Calculated properties

monoclinic ZrO2, oxygen divacancy, charge +1, spin 1/2, on the O site with 4 Zr at a mean 2.21 Å and the O site with 3 Zr at a mean 2.09 Å, about C1 symmetry, nucleus: Zr with 7 O at 2.05 to 2.28 Å, 6.3 Å from the atom with the most spin; HSE (remark: hardly checked against measurements for such a metal; much of the isotropic part may be the PAW potential's error; the isotropic part is numerically unsure by about 3 MHz; the orbital term is left out, and may be large; the isotropic part lacks core polarization); ⁹¹Zr principal hyperfine coupling constant of smallest magnitude: -5.91 MHz; ⁹¹Zr hyperfine interaction tensor eigenvalue of second-largest magnitude: -6.28 MHz; largest-magnitude principal value of the ⁹¹Zr hyperfine tensor: -7.66 MHz